Simulation summary

When a sheet of WAsBr is calculated with DFT (r2SCAN) (remark: doubtful), the E_vac − E_VBM is 6.08 eV.
When a two-dimensional crystal of WTe2 (in-plane uniaxial ε = -0.8%, ⊥ shortest lattice translation) is calculated with r2SCAN+rVV10, the E_vac − E_VBM is 4.87 eV.
We ran DFT (LDA) on a two-dimensional crystal of SnI2 (constrained to the GeI2 lattice) and found that its E_vac − E_VBM is 5.59 eV.
When a sheet of InBiPCl is calculated with DFT (PBE) (remark: doubtful), the E_vac − E_VBM is 5.38 eV.